DFT results

| crystal | space group | case | theory | remark | result |
|---|---|---|---|---|---|
| α-cristobalite SiO2(101) surface with 4.9 single silanol groups per nm² | - | band of the bend of CH bonded to two C and Hf (the 7th highest in wavenumber of 7 such; 2 modes per cell) at the reacting site after the step O-H* + Hf(MeCp)2Me(OMe) → O-Hf(MeCp)Me(OMe)* + MeCpH, slab model with a cell area of 1.6 nm² | rev-vdW-DF2 | such values missed their lab check in r2SCAN+rVV10; the product may have lower forms | harmonic wavenumber (intensity-weighted mean) 798 cm-1 |
| monoclinic zirconia | - | C_O-Ga_Zr complex, charge +3, at a 3-fold site of O, C1 symmetry, local vibrational mode: the highest of 3, an asymmetric O-C-O stretch | RPBE at r2SCAN's lattice | its lab check passed, but had no case like this | harmonic wavenumber 1428 cm-1 |
| m-hafnium oxide | - | Si_Hf-W_Hf complex, charge +1, C1 symmetry, local vibrational mode: the 2nd highest of 2, mainly a stretch of O-Si | RPBE at r2SCAN's lattice | its lab check passed, but had no case like this | harmonic wavenumber 848 cm-1 |
| amorphous InGaZnO4 with 6.9 OH per nm² | - | band of the bend of OH bonded to Ga and In (mixed with the Si-O stretch of O bonded to Ga and Si; one mode per cell) at the reacting site after the step O-H* + O-SiH3* → (O)2SiH2* + H2 (earlier: SiH3(NiPr2) binds at O-H and loses NiPr2 as HNiPr2), 1.2 nm² cell | rev-vdW-DF2 | such values missed their lab check in r2SCAN+rVV10; one small patch, and a learned potential made the glass; the product may have lower forms | harmonic wavenumber 927 cm-1 |
| Si(100)-(2×1), with one NH2 and one H on each dimer, and every NH2 on the same side of the row | - | band of the symmetric Si-N stretch of NH bonded to two Si (mixed with the rock of CH3 bonded to Si; Si-C stretch of CH3 bonded to Si; one mode per cell) at the reacting site after the step N-H* + SiMe3(NMe2) → N-SiMe3* + HNMe2, 1.2 nm² cell | r2SCAN+rVV10 | the product may have lower forms | harmonic wavenumber 668 cm-1 |
| β-Si3N4 | P63/m | Mg on Si's site next to Ti on Si's site, charge -1, C1 symmetry, local vibrational mode: the 2nd highest of 4, mostly of atoms other than the defect's Mg | PBEsol at r2SCAN's lattice | may lie within the host's longitudinal optical band | harmonic wavenumber 1117 cm-1 |
| clean Ru(0001) surface | - | band of the rock of CH3 bonded to three Ru (2 modes per cell) at the reacting site before the step Me* → CH2* + H* (earlier: Me is adsorbed alone), slab model with a cell area of 1.0 nm² | DFT (PBEsol) | such values missed their lab check in r2SCAN+rVV10 | harmonic wavenumber (intensity-weighted mean) 427 cm-1 |
| zinc blende Si0.5Ge0.5 | - | P_Ge-O_i complex, an ordered alloy, charge -1, C2v symmetry, local vibrational mode: the highest of 8, an asymmetric Si-O-Si stretch | PBEsol at r2SCAN's lattice | - | harmonic wavenumber (64-site cell, one k-point) 678 cm-1 |
| clean Pt(111) surface | - | band of the Pt-O stretch of O bonded to Pt and Ru (mixed with the symmetric Pt-O stretch of O bonded to three Pt; 2 modes per cell) at the reacting site after the step RuO4 → RuO3* + O*, slab model with a cell area of 1.1 nm² | rev-vdW-DF2 | such values missed their lab check in r2SCAN+rVV10; the product may have lower forms | harmonic wavenumber (intensity-weighted mean) 417 cm-1 |
| bare Mo(110) | - | band of the bend of SiH bonded to three Mo (the higher in wavenumber of 2 such; one mode per cell) at the reacting site before the step SiH3* → SiH2* + H* (earlier: SiH4 dissociates at its bond to H), 1.1 nm² cell | DFT (PBEsol) | such values missed their lab check in r2SCAN+rVV10 | harmonic wavenumber 616 cm-1 |
| 2×1 reconstruction of clean Si0.75Ge0.25(001) | - | band of the bend of SiH bonded to three Si (2 modes per cell) at the reacting site after the step PH3(g) → PH2* + H* (at the two atoms of one dimer (bare Si and bare Si)), slab model with a cell area of 2.4 nm² | DFT (PBEsol) | the product may have lower forms | harmonic wavenumber (intensity-weighted mean) 588 cm-1 |
| clean Ir(111) surface | - | band of the antisymmetric C-H stretch of CH2 bonded to C and Ir (one mode per cell) at the reacting site after the step Ru(EtCp)2 → C14H17Ru* + H* (Ru(EtCp)2 dissociates at a C-H bond of an ethyl's CH3), slab model with a cell area of 1.0 nm² | rev-vdW-DF2 | such values missed their lab check in r2SCAN+rVV10; the product may have lower forms | harmonic wavenumber 2951 cm-1 |